Computed values

Compound, Symmetry, Functional, "off-diagonal fraction κOD/κL at 600 K (BTE, r2SCAN) [%]", r2SCAN Boltzmann-transport lattice thermal conductivity anisotropy (highest/lowest direction) at 600 K, "Lattice thermal conductivity along the least conductive direction at 600 K (BTE, r2SCAN) [W m⁻¹ K⁻¹]", "Mean relative phonon linewidth at 600 K (BTE, r2SCAN) [%]", r²SCAN-calculated mean κph at 600 K [W m⁻¹ K⁻¹]
calcium-ferrite-type CaGa2O4, Pnma, Boltzmann equation in r2SCAN, 23.30, 1.55, 3.43, 4.87, 4.08
YAlO3 perovskite, -, Boltzmann equation in r2SCAN, 16.49, 1.22, 4.97, 3.41, 5.62
triclinic Ba3Ga4O9, P-1, Boltzmann equation in r2SCAN, 50.94, 1.30, 0.86, 7.55, 0.968